First-principles data

formula & space group & case & theory & remark & result \\
\hline
h-BN & - & complex of a Be atom occupying a B lattice site and a Mg atom occupying a B lattice site & r2SCAN & Be_B–Mg_B(-1) has rearranged away from the named sites; Be_B–Mg_B(-2) has rearranged away from the named sites & (2-/1-) CTL above the VBM 2.23 eV \\
pyrite-type O2Sn & - & O self-interstitial & DD-RSH-CAM & - & (1+/2+) CTL above the VBM 1.38 eV; (1+/2+) CTL below the CBM 2.04 eV; (0/1+) CTL above the VBM 1.88 eV; donor ionization energy (0/1+) 1.54 eV \\
Hf0.625V0.375O2 & P21/c & random alloy & r2SCAN & - & V/N 10.9 Å3/atom \\
Ag2BeSiTe4 & I-4 & neutral Si vacancy, Si-rich & r2SCAN+rVV10 & - & variation of the total magnetic moment 0.0 Bohr magnetons \\
CuPt-ordered AsIn2P & R3m & vacant In site, site 3a at 0 0 0 & HSE06 & - & (0/1+) CTL above the VBM 0.83 eV; donor ionization energy (0/1+) 0.00 eV \\
(100) Pd3PtS4 surface & P42/m & terminated by a half layer of Pd, with Pd and 2 S beneath, from the bulk band edges & r2SCAN & - & CBM depth below vacuum 5.23 eV \\
(11-20) Chevrel-phase DyMo6S8 surface & - & terminated by a half layer of S, with a half layer of S and Mo beneath & r2SCAN & - & out-of-plane displacement of outer sulfur atoms (positive away from the slab centre) 0.07 angstrom \\
BaAl(BO3)F2 & P-62c & neutral Ba vacancy, Ba-rich & r2SCAN & - & formation energy before relaxation 13.55 eV; variation of the total magnetic moment 2 Bohr magnetons \\
(10-10) Al13La16 surface & P-62m & Al-terminated, with 2 La beneath & r2SCAN & - & workfunction 3.25 eV \\
(001) BiO4Y surface & P2/c & terminated by a half layer of O, with a half layer of O, O and YBi beneath, from the bulk band edges & HSE06 & - & CBM depth below vacuum 6.57 eV \\
CuZn2AlS4 & I-42m & (101) surface, ending in half a plane of Cu over S & r2SCAN & - & surface energy σ 0.64 J/m^2 \\
c-In2O3 & - & complex of a Hf atom occupying an In lattice site and a W atom occupying an In lattice site & PBE0 & Hf_In–W_In(+4) may not be converged & Eb for (Hf_In-W_In)⁴⁺ from Hf_In¹⁺ + W_In³⁺ (positive if bound) -0.93 eV \\
Ba3In2P4 & C2/c & self-trapped electron polaron & r2SCAN+rVV10 & no self-trapped carrier was found & trapping energy 0.00 eV \\
(101) orthorhombic B4Fe surface & - & B-terminated, with B and Fe beneath & r2SCAN & - & mean of the two principal surface stresses (tension positive) 1.9 N/m \\
(100) Ba4Hf3O10 surface & I4/mmm & Ba4Hf3O10-terminated, with Ba4Hf3O10 beneath, from the bulk band edges & r2SCAN & - & CBM depth below vacuum 0.51 eV \\
Au3Bi4Y3 & I-43d & Bi self-interstitial & r2SCAN+rVV10 with HSE06 band edges & further charges may be stable & ZPL position for hole capture by a center of charge +2 0.44 eV; relaxation energy for hole capture in charge state +2 0.09 eV; average phonon energy ⟨ħω⟩ for hole trapping at a defect of charge +2 10 meV; lower bound to the Huang-Rhys S factor for hole capture at a centre in charge state +2 9.6; classical activation energy for non-radiative capture of a hole by the defect with charge +2 0.32 eV; PL band maximum ħω_max for radiative capture of a VBM hole in charge state +2 0.34 eV \\
(20-1) BaO6V2 surface & C2/m & O-terminated, with V beneath, from the bulk band edges & HSE06 & - & CBM depth below vacuum 4.83 eV \\
CdS & P63mc & Y atom occupying a Cd lattice site, site 2a at 0 0 0 & r2SCAN+rVV10 with HSE06 band edges & - & (0/1+) CTL above the VBM 2.15 eV; donor ionization energy (0/1+) 0.03 eV \\
Lu0.125Y0.875VO3 & Pnma & statistically disordered mixed crystal & r2SCAN+U & - & mean nearest-neighbour Lu–O distance 2.40 angstrom; mean nearest-neighbour Y–O distance 2.42 angstrom \\
CsAsSe2 & Pbca & Br on Se's site, site 8c at 0.14 0.03 0.42 & r2SCAN+rVV10 with HSE06 band edges & - & no. of unpaired electrons for defect charge +1 0.00; no. of unpaired electrons for defect charge 0 1; no. of unpaired electrons for defect charge -1 0.00 \\
O4Y2Zn & C2/m & Al atom occupying a Zn lattice site & r2SCAN with HSE06 band edges & further charges may be stable & (1-/1+) CTL above the VBM 3.29 eV; (1-/1+) CTL below the CBM 1.34 eV \\
(111) antiferroelectric CNNa surface & - & N-terminated, with Na beneath, from the bulk band edges & HSE06 & - & CBM depth below vacuum 1.01 eV \\
27R-CSi & R3m & P atom occupying a C lattice site, site 3a at 0 0 0.25, in the growth that favours it most & r2SCAN with HSE06 band edges & - & formation energy in the +1 charge state with the Fermi level at the valence band maximum 0.07 eV; formation energy in the 0 charge state with the Fermi level at the valence band maximum 2.94 eV \\
CrO4Sr & I41/a & hole trapped by its own lattice distortion & r2SCAN & - & trapping energy 0.45 eV; energy level above the valence band maximum 1.12 eV; distortion energy E_dist 0.67 eV \\
(001) F12MnSb2 surface & P-1 & F-terminated, with F, F and Sb beneath & r2SCAN+U+rVV10 & - & cleavage energy 18.2 meV Å⁻²; mean of the two principal surface stresses (tension positive) 0.0 N/m \\
(110) CuGaSTe surface & I212121 & CuGaS2-terminated, with CuGaTe2 beneath, from the bulk band edges & HSE06 & - & valence band maximum below the vacuum level 5.48 eV \\
β-Ga2O3 & C2/m & Zr on Ga's site next to interstitial H & HSE06 & - & μ_spin(q = +2) 0 Bohr magnetons; μ_spin(q = 0) 0 Bohr magnetons \\
N2OSi2 & Cmc21 & Al atom occupying a Si lattice site & HSE06 & further charges may be stable & free-to-bound emission linewidth at 300 K (electron capture in charge state 0) 0.77 eV \\
(11-20) Br3CsNi surface & P63/mmc & Br-terminated, with CsNiBr beneath & r2SCAN+U+rVV10 & - & surface energy σ 0.28 J/m^2 \\
(010) BrRe3S4 surface & P21/c & S-terminated, with S and ReBr beneath, from the bulk band edges & HSE06 & - & valence band maximum below the vacuum level 6.57 eV \\
NdMnGeH & P4/nmm & (102) surface, ending in MnH over Ge & r2SCAN & 4f moments left out & on-site magnetic moment μ of the outermost Mn atoms 3.98 Bohr magnetons \\
Cu2MgSiTe4 & I-42m & vacant Te site, in the growth that favours it most & r2SCAN+rVV10 with HSE06 band edges & further charges may be stable & formation energy in the 0 charge state with the Fermi level at the valence band maximum 2.38 eV \\